Calculated properties

terminal O with a dangling bond, attached to one Si, near the interface of SiO₂ on Si(001) in model 3, 5.3 Å into the amorphous SiO2 from interface 1, total charge 0, reaction: O-H → bare O + H on a nearby anion; r2SCAN meta-GGA (remark: one path at one site in one model; only H's modes are counted; not checked against measurements); ΔZPE of the forward barrier for H -0.088 eV; zero-point correction to the forward migration or reaction barrier for ²H -0.062 eV; ZPE correction to the reverse activation energy (H) -0.092 eV; zero-point shift of the backward barrier, ²H -0.065 eV; zero-point vibrational energy (ZPVE) correction to the energy of reaction, with H 0.004 eV; ZPE correction to the reaction energy (D) 0.003 eV
amorphous In-Ga-Zn oxide (In:Ga:Zn = 3:2:1), O atom (neighbours Ga at 1.80 Å (which has 4 O), In at 2.10 Å (5 O), In at 2.16 Å (6 O)), defect-free, quenched sample 6, 1 eV broadening, energy scale calibrated to ZnO's measured peak; r2SCAN with half a core hole (remark: not checked against measurements; a learned potential made the glass); cross section at the 1st of 2 maxima in the O K-edge NEXAFS spectrum 1.20 Mb; O K-edge absorption cross section at the 2nd of 2 peaks 0.89 Mb
clean TiN(100), C atom (in C4H10N; bonded to 3 H and C; one of 3 alike) of the adsorbed product of the step SiH2(NHtBu)2 → SiH2(NHtBu)* + NHtBu*, surface coverage 0.86 nm⁻²; r2SCAN on r2SCAN+rVV10 geometries (remark: the program warned about the relaxation's electronic state; the product may have lower forms); ground-state partial charge on C from Bader analysis 0.06 e; initial-state C 1s CLS range over like atoms (max − min) 0.26 eV
clean anatase TiO₂(101), C atom (bonded to H and 2 C; one of 6 alike) of intact adsorbed MgCp2, surface coverage 0.86 nm⁻²; r2SCAN+rVV10 (remark: partly dissociated, with a bond stretched by over 18%); d(C–H) 1.08 Å; shortest C–C bond length 1.38 Å; length of the longest carbon–carbon bond 1.43 Å; z − z(top heavy atom of the adsorbate-free surface) 3.1 Å
Ag (Fm3̄m), Zr substituting for Ag at the (111) coherent twin boundary; PBEsol on rescaled r2SCAN geometries (VASP) (remark: not checked against measurements); E_seg at the site nearest the fault plane, negative for binding 0.034 eV; minimum segregation energy among sites near the fault, negative if attractive -0.001 eV
the reaction Si3H8* → SiH3SiHSiH3* + H* on Si-terminated CoSi2(111) precovered with 2.7 Me-amd per nm², 1.49 nm² cell, Me-amd: N,N'-dimethylacetamidinate; rev-vdW-DF2 (remark: this method missed its lab check on clean surfaces' barriers; the layer rearranges into a lower form than its reference; the layer has a lower arrangement that the search missed; the surface itself rearranges; the layer rearranges into a higher form than its reference, and a lower one may exist); activation barrier for the back reaction starting from separately adsorbed products 1.07 eV
slab model of the monoclinic Hf₀.₅Zr₀.₅O₂ (011) surface (P21/c, free-standing, 8 cation layers), ordering: alternating Hf/Zr planes, surface substitution: O → 2 Cl, substitutions per face per cell: 1, cell area: 38 Å²; one-shot HSE06 on r2SCAN+rVV10 orbitals and geometries (remark: not checked against measurements; the k-mesh can miss a band edge); E_vac − E_VBM at the surface with the higher E_vac 9.27 eV; ionisation energy on the lower-vacuum-level side 9.23 eV; electron affinity (E_vac − E_C), higher-E_vac face 3.93 eV; electron affinity of the surface with the lower vacuum level 3.89 eV; computed electronic band gap (counting any surface states) 5.3 eV
O vacancy with added F near the interface of SiO₂ on Si₀.₇₅Ge₀.₂₅(110) strained to Si, within non-crystalline SiO₂, 0.3 Å from interface no. 1; HISS (remark: one site in one model; shallow levels aren't counted); equilibrium trap charge state with the Fermi level at E_v of Si₀.₇₅Ge₀.₂₅ 1 e; stable charge state at the CBM of Si₀.₇₅Ge₀.₂₅ -1 e
InAlP2 (P-4m2), interstitial Ta, with the pure elements as reservoirs; HSE06 hybrid DFT (remark: a lower state may be missing; a hybrid suits this metal reservoir poorly; not checked against measurements); defect formation energy at the valence band maximum (q = -1) 6.63 eV
cleavage of adsorbed SiH₃Cl to adsorbed SiH₃ plus adsorbed Cl on Ru/Si-terminated CsCl-type RuSi(110) precovered to 2.1 tmm per nm², 0.97 nm² cell, tmm: trimethylenemethane; rev-vdW-DF2 (remark: not checked against measurements; it may split as it lands); ΔE_r (each adsorbed species calculated separately) 0.02 eV
bare wurtzite ZnO(101̄0), ordered monolayer of the phosphonic acid C12H24F3O3P (R-PO(OH)2 → RPO3H* + H*, R = 12,12,12-trifluorododecyl, H* on a surface anion), areal density 2.39 nm⁻², 2-molecule supercell; optB88-vdW on rev-vdW-DF2 geometries (remark: not checked against measurements; protons moved, so the layer isn't quite the equation's product); per-molecule reaction energy ΔE_r (from the uncoated surface and gaseous reactant, ΔE_r < 0 favorable) -4.60 eV
bare (0001)-oriented β-Si₃N₄ surface, C atom (in C4F5; bonded to 2 F and 2 C) of reacted octafluorocyclobutane (split into C4F5 (on N and Si) and 3 × F (on Si)), surface coverage 0.67 nm⁻²; r2SCAN on r2SCAN+rVV10 geometries (remark: the surface is metastable, as it has a lower form; other products may be lower); ground-state partial charge on C from Bader analysis 0.98 e
α-Al2O3 (R-3c), C on O's site next to Ga on Al's site, charge +3, C1 symmetry, local vibrational mode: the highest of 2; RPBE at r2SCAN's lattice (remark: its lab check passed, but had no case like this); harmonic wavenumber 1034 1/cm
NbSi₂ (P6₂22), bound C–vacancy pair, with the vacancy on the Nb site,, nearest neighbors of C: 4 Si; r2SCAN meta-GGA; closest C-Si contact 1.96 Å; shortest distance from C to the ideal lattice position of a remaining Si atom 1.68 Å; C displacement from the center of the nearest Nb vacancy 2.6 Å
cubic BN, C on the N site complexed with a N monovacancy, charge +1, spin 1/2, about Cs symmetry, nucleus: B with 4 N at 1.55 to 1.60 Å, 2.41 Å from the atom with the most spin; DD-PBE0 on HSE06 geometries; isotropic component of the boron-11 hyperfine interaction 5.53 MHz; dipolar hyperfine coupling T of ¹¹B (A∥ = a_iso + 2T) 0.90 MHz; ¹¹B quadrupolar coupling constant C_Q 0.66 MHz; atomic spin population (Voronoi partitioning) 0.007 electrons
OH-terminated m-HfO₂(1̄11) (terminal OH: 2.3 nm⁻², bridging OH: 2.3 nm⁻²), surface Hf atom (bonded to 6 O and H; 1.9 Å below the adsorbate-free surface's top heavy atom) beside intact adsorbed SiH3Cl, surface coverage 0.76 nm⁻²; HSE06 ΔSCF on r2SCAN+rVV10 geometries (remark: its lab check passed, but had no case like this; partly dissociated, with a bond stretched by over 18%; its calibration, in a metal, may not carry over; at best metastable, as a reacted form is lower; less sure for a transition metal in a compound); Hf 4f7/2 binding energy (referenced to the vacuum level of the adsorbate-free surface, calibrated to one measured line) 21.37 eV
gas-phase protolysis NbCp(CO)4 + HCl → NbCl(CO)4 + CpH; transition-state theory with Eckart tunneling on r2SCAN-D4//ωB97X-D3(BJ) (remark: the same calculation in ωB97M-V missed its lab check on rates; a lower saddle may exist); log10 of the high-pressure-limit rate constant (cm³ molecule⁻¹ s⁻¹) at 100 °C -32.0; log10 of the high-pressure-limit rate constant (cm³ molecule⁻¹ s⁻¹) at 200 °C -28.0; log10 of the high-pressure-limit rate constant (cm³ molecule⁻¹ s⁻¹) at 300 °C -25.4; log10 of the high-pressure-limit rate constant (cm³ molecule⁻¹ s⁻¹) at 400 °C -23.6
α-cristobalite SiO2(101) with 4.9 single silanols per nm², band of the antisymmetric Si-O stretch of O bonded to two Si (one mode per cell) at the reacting site before the step O-SiMe3* + SiH2(NEt2)2 → O-SiH2(NEt2)* + SiMe3(NEt2) (earlier: SiMe3(NMe2) binds at O-H and loses NMe2 as HNMe2), 1.6 nm² cell; rev-vdW-DF2; mean length of the bonds involved in the stretch 1.640 Å
ZrSiO₄ (I4₁/amd), N on the O site complexed with P on the Si site, charge -1, spin 1/2, about C1 symmetry, nucleus: N with 1 P at 1.56 Å and 2 Zr at 2.11 to 2.21 Å, part of the defect, 4.37 Å from the atom with the most spin; DD-PBE0 on HSE06 geometries (remark: this charge is never the stable one); ¹⁴N isotropic hyperfine coupling constant 0.56 MHz; nitrogen-14 anisotropic hyperfine parameter (A∥ − a)/2 0.07 MHz; ¹⁴N quadrupole coupling constant e²qQ/h 1.47 MHz; atomic spin population (Voronoi partitioning) 0.001 electrons
Ni(tmeda)Cl2 adsorbed on Al/Ni-terminated NiAl(110) precovered with 21.9 Ni per nm², 1.64 nm² cell, tmeda: tetramethylethylenediamine; optB88-vdW//rev-vdW-DF2 (remark: the same calculation in rev-vdW-DF2 missed its lab check on clean surfaces; the program warned about an electronic state; an adsorbed state may be short-lived); ΔE_ads (negative for stable adsorption) -2.76 eV; coverage-induced change in adsorption energy from the clean surface (positive if weaker) -1.00 eV
hydrolysis of the Si–N bond in the silicon nitride cluster model Si(OH)₃-NHSi(NH₂)₃ by water in aqueous solution, alt. to lowest path found, associative mechanism, pure H₂O, 3 additional explicit H₂O; ωB97M-V/C-PCM//B3LYP-D4 (remark: this method missed its lab check; ωB97M-V's Si-N barriers are far below those from measured etch rates); Gibbs energy of activation at 25 °C taken as the largest increase from the reactants or any preceding minimum 88.6 kJ/mol
interstitial H near the pseudomorphic Al₀.₂₅Ga₀.₇₅As/GaAs(001) interface, 0.1 Å into the GaAs from interface 1, bonded to 1 As + 1 Ga at charge +1, bonded to 1 Ga at charge -1, Fermi level at the VBM of GaAs, against H2 molecules; HSE06 hybrid DFT (remark: one site in one model; not checked against measurements); ΔE_f, charge state +1 0.82 eV; ΔE_f, charge state 0 2.04 eV; ΔE_f, charge state -1 2.41 eV
In-substituted cubic ZnS (F-43m) ([In] = 8.0×10²⁰ cm⁻³, 3.12% of Zn sites), neutral dopants arranged periodically, fixed undoped r2SCAN cell, without spin-orbit interaction; r2SCAN meta-GGA (remark: not checked against measurements; its carriers are neither clearly free nor bound); zone-folding-corrected conduction-band group velocity relative to the undoped band's, at the Fermi level that one electron per dopant would give 0.94; spectral weight retained by the unfolded CB at the energy that one electron per dopant would fill it to 78 %; site-projected CB weight on In (at the filling level for 1 electron/dopant) 3.0 %; host CB weight on the substitution site before doping (at E_F for one electron per dopant) 1.4 %
gaseous GeCl4(py), name: tetrachloro(pyridine)germanium; binary-encounter-Bethe (BEB) theory on G0W0 levels//ωB97X-D3(BJ) (remark: not checked against measurements); total ionization cross section at an incident electron energy of 12 eV 0.754 Å²; total ionization cross section at an incident electron energy of 15 eV 4.45 Å²; total ionization cross section at an incident electron energy of 20 eV 11.4 Å²; total ionization cross section at an incident electron energy of 30 eV 21.0 Å²; total ionization cross section at an incident electron energy of 50 eV 28.7 Å²; total ionization cross section at an incident electron energy of 70 eV 30.0 Å²
amorphous ternary oxide containing gallium and zinc in a mole ratio of 5 to 1, O atom (bonded to 1 Ga and 2 Zn at 1.79 to 1.91 Å), defect-free, melt-quenched sample 7; HSE06 on r2SCAN geometries (remark: such values missed their lab check; a learned potential made the glass); nuclear quadrupole coupling constant C_Q of ¹⁷O 6.29 MHz
bare W(110) surface, one impact of a neutral 25 eV O atom, normal incidence, impact parameter 0.87 Å to a topmost W and 0.84 Å to a second W 2.1 Å below the top, T = 0 K, at maximum force on the projectile; PBEsol on r2SCAN geometries (remark: not checked against measurements; one trajectory, not a mean); potential energy referenced to the undisturbed surface and a distant projectile 9.67 eV
NH₂/H-terminated GaN(101̄0) (one NH₂ per surface Ga, one H per surface N), reaction N-H* + WF6 → N-WF5* + HF (first ligand exchange), periodic cell with a 0.99 nm² cross section; HSE06-D3(BJ)//r2SCAN+rVV10 (remark: not checked against measurements; includes a rearrangement of the surface; other bonds change too); adsorption energy prior to reaction (negative values indicate binding) -1.61 eV
alpha-Ge, substitutional W impurity, at the measured lattice, charge -1, spin 1/2, about D2d symmetry, nucleus: Ge with 1 W at 2.45 Å and 3 Ge at 2.45 to 2.46 Å, 2.45 Å from the atom with the most spin, mean of 4 alike; HSE06 hybrid DFT (remark: the isotropic part lacks core polarization); ⁷³Ge Fermi contact hyperfine interaction 19.1 MHz; uniaxial part (A∥ − A_iso)/2 of the Ge-73 hyperfine tensor 0.42 MHz
Ti₂N (P4₂/mnm), Fe on the N site; r2SCAN meta-GGA; local magnetic moment on Fe 0 Bohr magnetons; relaxation volume ΔV_rel 13.2 Å³; closest Fe-Ti contact 2.18 Å
MgZn7Se8 (F-43m), Au on Mg's site, an ordered alloy; HSE06 hybrid DFT; luminescence band width at 300 K for capture of an electron by the defect with charge 0 0.26 eV
rhombohedral AlLaO₃ (R3̄c), Ca on the La site complexed with N on the O site, lowest-energy structure taken separately for each charge; HSE06 hybrid DFT (remark: rough, as the host's stress is far from linear; depends on the cell's size; not checked against measurements); pressure derivative of the (+3/+2) level position above the valence-band maximum -17 meV/GPa; ∂(E_CBM − ε(+3/+2))/∂P 8 meV/GPa
cubic rocksalt (B1) Al₀.₆₇Sc₀.₃₃N with calcium and hafnium substituting 8.33% and 8.33% of the cations, respectively, zero stress, one Al₂₄Sc₁₆Hf₄Ca₄N₄₈ special quasirandom structure (SQS); HSE06 on r2SCAN+rVV10 geometries (remark: this method missed its lab check); computed electronic band gap (counting any defect levels) 1.5 eV